First-principles data

Compound, Symmetry, Case, Method, Remark, Computed VBM–CBM gap [eV]
La2InGa, Fm-3m, "(110) surface, 16.2 Å film", HSE12, -, 0.00
MnAuO3, "P2_1/m, No. 11", -, hybrid DFT (HSE06), not the ground state, 2.01
RbNa2TaSe4 (100) surface, "I-42m, No. 121", 11.3 Å film, BEEF-vdW, -, 1.92
Ga2AlNP2 (100) surface, "I-4m2, No. 119", 3.6 Å film, HISS, -, 2.53
MnPd10, C2/m, "(100) surface, 13.4 Å film", hybrid DFT (HSE06), -, 0.00
Sc6Cd5Si, "Cmmm, No. 65", -, hybrid DFT (HSE06), -, 0.00
Mg3Ga, -, "(111) film, about 12 Å thick, with In for the outermost Ga", DFT-PBEsol, -, 0.00
ordered MgMnTe1.5Se0.5, "Fmm2, No. 42", -, hybrid DFT (HSE06), not the ground state, 2.22